With PBEsol, we obtain for the point defect Si_Bi (site 2 of 2) in VBi2AsO8 in C2, monoclinic (substitution level 1/4) (remark: doubtful) a M_tot per cell of 0.333 Bohr magnetons and a maximum spin magnetic moment on a single atom of 0.063 Bohr magnetons.
With r²SCAN, we obtain for the neutral point defect Al_Si in Al2Ba3Si2 in Immm, orthorhombic (35 atoms per supercell, pure elements as reference) (remark: doubtful: it includes the strain energy of another functional's geometry) a formation enthalpy of 1.0 eV.
Calculations on a sheet of ReMoS3Se in Pm, monoclinic (2-layer slab) with rSCAN yield a N(E) within ~0.2 eV of EF of 0.449 states/eV per atom.
With HSE03, we obtain for the (11-20) surface of AlGaScN3 in P3m1, trigonal (4.8 Å thin film) an ionization potential of 5.0 eV.
Calculations on a (111) film of In3Y (thickness of about 10 Å, with substitution of the outermost In by Al) with PBEsol yield a work function of 3.9 eV.
Calculations on a sheet of CrI2Cl with r²SCAN yield an EA of 4.7 eV.
Calculations on the (110) surface of B2 WTa (11.5 Å thin film) with LDA yield a work function of 5.0 eV.
Calculations on a neutral Ti-on-Pb antisite in PbTiSb2 in R3m (28-atom cell, from the pure elements) with PBE yield a formation enthalpy of 0.5 eV.
With r²SCAN, we obtain for AlGa5Sb4As2 in C2, monoclinic a reciprocal of the direction-averaged inverse hole effective mass of 0.102 m_0 and an alloy formation enthalpy from the C222 parent compounds Ga5AlSb6 and Ga5AlAs6 of 15.57 meV per atom.
With PBEsol, we obtain for KAlGeO4 in P31c a unit-cell edge length a of 5.239 angstrom and a c-axis lattice parameter of 9.059 angstrom.
Calculations on the point defect As_Te in BiSbSe2Te in R3m, rhombohedral (substitution level 1/7) with PBE+D3(BJ) yield a calculated maximum gap around the Fermi energy of 0.233 eV and a calculated HOMO-LUMO energy gap ΔEHL of 0.000 eV. Experimentally, undoped BiSbSe2Te (phase not stated) has a band gap of 0.3 eV (single crystal, approximate, bulk gap of topological insulator).
With PBEsol, we obtain for the neutral point defect V_Co in CuCo in R-3m, rhombohedral (32-site supercell) a mean outward relaxation of the nearest neighbours around the defect of -0.026 angstrom and a maximum host-atom displacement of 0.039 angstrom.